DFT results

[PBEsol] Cu_3/(2×1)-O/Mo(110) (θ_O = 0.5 ML, O at 3-fold hollow sites), without surface reaction (remark: the same calculation in r2SCAN+rVV10 missed its lab check): energy of the heaped or upright form less the flat-lying form = 1.37 eV
[r2SCAN] near-interface Si dangling bond (back bonds: 2 Si, 1 O) in Al2O3 on Si(001), 0.6 Å into the Si from interface 1, the upper (001) face of Si against Al2O3, total charge 0, reaction: Si-H → bare Si + H in a nearby bond (remark: one path at one site in one model; more than one step, with one saddle converged; the same calculation in HSE06 missed its lab check): forward barrier height = 2.85 eV, reverse energy barrier = 0.80 eV
[ωB97M-V/SMD//B3LYP-D4] fifth intermediate in the aqueous cleavage of the Si-N bond of SiF3-N(SiH3)2 (a cluster model of silicon nitride) by water (helped by HF), 3 further explicit waters, etchant at 1 mol/L, associative path; at this point: adduct: Wiberg bond index (WBI) for the Si-N bond to the departing group = 0.42, intrinsic atomic orbital (IAO) charge on the Si center = 2.00 e, IAO charge on the leaving N = -1.10 e, Wiberg bond order (WBO) of the new silicon–oxygen bond = 0.75
[ωB97M-V//ωB97X-D3(BJ)] gaseous HfF4(OH2), name: aquatetrafluorohafnium: Hf 5d character of the added electron's orbital in the dissociated anion = 50 %, Hf 6s character of the added electron's orbital in the dissociated anion = 41 %, excess-electron MO character beyond the occupied free-atom AO shells in the dissociated anion = 6 %, square root of the mean-square radius of the fragmented anion's excess-electron orbital = 1.8 Å
[rev-vdW-DF2//r2SCAN+rVV10] SiMe3Cl adsorbed on bare hexagonal La2O3(0001), adsorbed without dissociation, 0.83/nm² (remark: not checked against measurements; at best metastable, as a reacted form is lower in r2SCAN+rVV10): adsorption energy E_ads (negative = exothermic) = -0.45 eV
[r2SCAN] wurtzite AlN with Cr on 33.3% of the cation sites, stress-free, one quasi-random Al32Cr16N48 cell (remark: not checked against measurements): a lattice parameter = 3.180 Å, lattice parameter c = 4.898 Å
[r2SCAN-D4//ωB97X-D3(BJ)] reactant adduct in the vapor-phase ligand-exchange step MoO2F2 + Zn(C2H5)2 → MoO2(C2H5)F + Zn(C2H5)F, multiplicity = 1 (remark: not checked against measurements): relative enthalpy at 298 K (vs. separated reactants) = -20.0 kJ/mol
[HSE06 (relaxed in HSE06)] single N-for-O substitution in a low-density model of amorphous InGaZnO4 at 4.75 g/cm³, O site originally coordinated by Ga (1.86 Å) and three Zn (1.96, 2.00 and 2.07 Å) (remark: a learned potential made the glass; not checked against measurements, and a related check on crystals missed; one site in one model): E_CBM - E(+/0) = 1.51 eV, E_CBM - E(0/−) = 1.08 eV, E(+/−) - E_VBM = 1.01 eV, E(+/0) - E_VBM = 0.79 eV, E(0/−) - E_VBM = 1.23 eV